First-principles data

Task: estimate the r²SCAN+rVV10 result for triclinic NiO2F2 in No. 2 (remark: doubtful).
Answer: m_e* 2.93 m0

Q: What does r2SCAN meta-GGA give for rhombohedral MgSnSe3 in No. 148?
A: The m_e* is 0.09 m0.

Q: What does r²SCAN+D3(BJ)-ATM give for rhombohedral SiBiTe3 in No. 148?
A: The m_e* is 0.15 m0.

Task: estimate the r2SCAN meta-GGA result for rhombohedral ZnCd4Se5 in No. 160.
Answer: m_e* 0.10 m0

Task: estimate the DFT-LDA result for rhombohedral Ca2CdSeO6 in No. 148.
Answer: m_e* 0.53 m0

Task: estimate the DFT-LDA result for orthorhombic ScAuO3 in No. 65.
Answer: m_e* 3.54 m0

Q: What does r²SCAN+rVV10 give for rhombohedral Mg3Zn4Se7 in No. 146?
A: The m_e* is 0.17 m0.

Task: estimate the r2SCAN meta-GGA result for trigonal MgCo3Mn6O16 in No. 156 (remark: not the ground state; doubtful).
Answer: m_e* 2.27 m0

Q: What does PBEsol+U give for monoclinic PbGe3O8 in No. 10?
A: The m_e* is 0.20 m0.

Task: estimate the AM05 result for NaMgRhH6 in F-43m.
Answer: m_e* 0.48 m0

Task: estimate the r2SCAN meta-GGA result for tetragonal CsNaMg2Bi2 in No. 99.
Answer: m_e* 0.10 m0

Q: What does DFT (PBEsol) give for BeCu2Br2Cl2 in Fmm2?
A: The m_e* is 0.30 m0.

Task: estimate the DFT (PBEsol) result for tetragonal Al4P2AsSb in No. 111.
Answer: m_e* 0.20 m0

Task: estimate the mBJ result for hexagonal CuAuAl2O4 in No. 187 (1 + 1 superlattice).
Answer: m_e* 0.85 m0

Task: estimate the DFT (PBEsol) result for Al3In2As5 in Imm2.
Answer: m_e* 0.07 m0

Task: estimate the DFT-LDA result for Zn2SeTe in P3m1.
Answer: m_e* 0.07 m0

Task: estimate the r²SCAN+SOC result for rhombohedral RaPbSe2 in No. 166.
Answer: m_e* 0.23 m0

Q: What does DFT (PBEsol) give for AuAlSe2 in R-3m?
A: The m_e* is 0.15 m0.

Task: estimate the DFT (PBEsol) result for rhombohedral CsLaSe2 in No. 166.
Answer: m_e* 0.54 m0

Q: What does r²SCAN+D3(BJ)+SOC give for trigonal HgZn2SSe2 in No. 156?
A: The m_e* is 0.08 m0.

Q: What does GLLB-SC give for tetragonal BeSiSb2 in No. 122?
A: The m_e* is 0.32 m0.

Q: What does DFT (PBEsol) give for orthorhombic Li2GeSe2Te in No. 44?
A: The m_e* is 0.30 m0.

Task: estimate the r2SCAN meta-GGA result for LaLu3Te4F4 in Imm2.
Answer: m_e* 0.30 m0

Task: estimate the mBEEF result for Mg2GaBiO6 in R3 (remark: doubtful: the cell isn't fully relaxed).
Answer: m_e* 0.38 m0